First-principles data

r²SCAN with HSE06 band edges predicts that Al on Mg's site in Mg3MoN4 (space group Pmn21) (site 4b at 0.25 0.33 0.5) (remark: further charges may be stable) has a zero phonon line (hole capture at charge 0) of 3.31 eV, a relaxation energy (hole capture at charge 0) of 0.63 eV, a mean phonon energy (hole capture at charge 0) of 88 meV, a lower bound on the Huang Rhys factor (hole capture at charge 0) of 7.1, a classical barrier to nonradiative capture (hole capture at charge 0) of 2.88 eV and an emission peak if radiative (hole capture at charge 0) of 2.69 eV.
HSE06 predicts that As vacancy in LiBaAs (space group P-6m2) (remark: further charges may be stable) has a transition level above valence band (+3/+2) of 0.02 eV, a transition level below conduction band (+3/+2) of 1.20 eV, a transition level above valence band (+2/+1) of 0.69 eV, a transition level below conduction band (+2/+1) of 0.54 eV, a transition level above valence band (+1/0) of 1.22 eV and a transition level below conduction band (+1/0) of 0.00 eV.
r²SCAN+rVV10 with HSE06 band edges gives Li_Cd in orthorhombic HgCd₂SeS₂ (space group Cmc2₁, no. 36) (under the most favorable growth conditions for the defect) (remark: further charges may be stable) a formation energy with Fermi level in mid gap of 0.38 eV.
HSE06 gives Asᵢ in trigonal CaMg₂As₂ (space group P3̄m1, no. 164) (remark: further charges may be stable) a transition level above valence band (+3/+2) of 0.09 eV, a transition level below conduction band (+3/+2) of 1.82 eV, a transition level above valence band (+2/+1) of 0.28 eV, a transition level below conduction band (+2/+1) of 1.62 eV, a transition level above valence band (+1/-1) of 0.72 eV and a transition level below conduction band (+1/-1) of 1.18 eV.
HSE06 gives Te_Cd in tetragonal Cd₃ZnTe₄ (space group I4̄2m, no. 121) (crystallographic site 4d, (x, y, z) = (0, 0.5, 0.25)) (remark: further charges may be stable) a transition level above valence band (+2/+1) of 0.18 eV, a transition level below conduction band (+2/+1) of 1.53 eV, a transition level above valence band (+1/0) of 0.46 eV, a transition level below conduction band (+1/0) of 1.25 eV, a transition level above valence band (0/-2) of 1.55 eV and a transition level below conduction band (0/-2) of 0.16 eV.
r²SCAN with HSE06 band edges predicts that Zr on Y's site in Y3InO6 (space group R-3) has a unpaired electrons (charge +1) of 0.00, a unpaired electrons (charge 0) of 1 and a unpaired electrons (charge -1) of 0.00.
r²SCAN+rVV10 gives YTeI (space group Pmmn) an energy above hull of 4 meV/atom, a cohesive energy of 4.42 eV/atom, a density of 4.99 g/cm³ and a formation energy with spin-orbit coupling of -1.640 eV/atom.
r2SCAN predicts that the (10-11) surface of Co3Ru (space group P-6m2) (ending in Co over Co and Co) has a work function of 4.76 eV.
r2SCAN predicts that O_N–O_N in hexagonal GaN has a transition level above valence band (+2/0) of 2.52 eV.
r²SCAN+U+rVV10 gives monoclinic FeCl₂ (space group C2/m, no. 12) a nearest neighbours (Fe–Cl) of 2.48 Å.
r²SCAN with HSE06 band edges predicts that rhombohedral Cu₄SnP₁₀ (space group R3m, no. 160) has a p type limit above valence band of 0.07 eV and a n type limit below conduction band of -0.66 eV.
r2SCAN gives the (110) surface of K2NiF4-type Ca2SiO4 (space group I4/mmm) (ending in half a plane of O over Ca2SiO2, from the bulk band edges) an ionization potential of 6.29 eV.
CCSD(T) embedded in RPA+ predicts that migration of the B interstitial in Si (diamond-cubic, +1 charge state) has a migration barrier (in all three dimensions) of 0.78 eV.
r²SCAN with HSE06 band edges predicts that Vac_S in wurtz-kesterite Ag₂ZnSiS₄ (2a (0.82, 0.34, 0.72), allowed μi giving the lowest defect ΔHf) (remark: further charges may be stable) has a formation energy with Fermi level in mid gap of 1.94 eV.
HSE06 gives the (102) facet of monoclinic Nb₃O₅ (space group Cc, no. 9) (Nb₃O₅ termination above Nb₃O₅, from the bulk band edges) an ionization potential of 4.76 eV.
r²SCAN+rVV10 with HSE06 band edges gives Li_Cd in orthorhombic Cd₄Te₃Se (space group Pmm2, no. 25) (Wyckoff site 1b, x = 0, y = 0.5, z = 0.04, growth conditions minimizing the defect formation energy) (remark: further charges may be stable) a formation energy with Fermi level in mid gap of 0.29 eV.